When half-Heusler TaFeSb is calculated with DFT (LDA) (remark: without LO-TO splitting), the top zone-centre optical mode is 286 cm-1.